Computed values

rev-vdW-DF2 predicts that rhombohedral PtZr₂S₃Se₃ (R3, No. 146) has a calculated smallest direct gap of 1.074 eV.

revM11 predicts that monoclinic AgGe₂P₃ (Cc, No. 9) (remark: doubtful) has a calculated smallest direct gap of 4.603 eV.